DFT results

| formula | space group | method | result |
|---|---|---|---|
| FeAuSb₄ | P2/m, monoclinic | PET-OMat-S (machine-learned potential) | lowest ω_opt(Γ) (< 0 if imaginary) 73.60 cm^-1 |
| Li₃AuS₂ | R32, rhombohedral | SG4 | lowest ω_opt(Γ) (< 0 if imaginary) -98.66 cm^-1; average electronic part of the relative permittivity 4.145; static refractive index n(0) averaged over directions 2.036; birefringence Δn (ne − no) 0.353 |
| Sc₄ZrLi₅ | P4/mmm, tetragonal | DFT (PBEsol) | lowest ω_opt(Γ) (< 0 if imaginary) 62.96 cm^-1 |
| ScInSe2 | R-3m | DFT (PBEsol) | lowest ω_opt(Γ) (< 0 if imaginary) 52.39 cm^-1 |
| Pb₄GeSe₂Te₃ | I4mm, tetragonal | DFT (PBEsol) | lowest ω_opt(Γ) (< 0 if imaginary) -82.04 cm^-1 |
| La₂TaNbN₄O₂ | Pm, monoclinic | DFT (PBEsol) | lowest ω_opt(Γ) (< 0 if imaginary) 51.08 cm^-1; average electronic part of the relative permittivity 10.30; static refractive index n(0) averaged over directions 3.209 |
| Li₄CaBi₂ | R3̄m, rhombohedral | PET-MAD-S 1.6 (machine-learned potential) | lowest ω_opt(Γ) (< 0 if imaginary) 48.49 cm^-1 |
| BeNi₂Si | P4/mmm, tetragonal | HSE12s | lowest ω_opt(Γ) (< 0 if imaginary) 145.8 cm^-1 |
| SmFe₂C₂ | I4/mmm, tetragonal | PET-OMat-S (machine-learned potential) | lowest ω_opt(Γ) (< 0 if imaginary) 102.4 cm^-1 |
| KAgTlAlS4 | I-4 | PET-OMat-S (machine-learned potential) | lowest ω_opt(Γ) (< 0 if imaginary) 40.96 cm^-1 |
| LaYAl₂O₆ | Imm2, orthorhombic | MACE-MPA-0 (machine-learned potential) | lowest ω_opt(Γ) (< 0 if imaginary) 49.93 cm^-1 |
| CuZnInSe₃ | Cm, monoclinic | DFT (PBEsol) | lowest ω_opt(Γ) (< 0 if imaginary) 51.36 cm^-1 |